Calculated properties

crystal  symmetry  case  functional  cell volume per atom [Å3/atom]
Mg2HgZn2Te5  I-4m2  1.5 GPa  PBEsol  30.3